Calculated properties

Crystal; Space group; Method; E_g (HSE06+SOC) [eV]; Valence-band-edge spin splitting calculated with HSE06 [meV]; Rashba spin-orbit coupling parameter at the top of the valence band in HSE06 [eV Å]; Conduction-band-edge spin splitting calculated with HSE06 [meV]; α_R (CBM, HSE06) [eV Å]; Valence-band-edge valley splitting calculated with HSE06 [meV]
strontium fluoroiodide; P4/nmm; HSE06 with spin-orbit coupling; 5.12; 0.000; 0.00; 0.000; 0.00; 0.000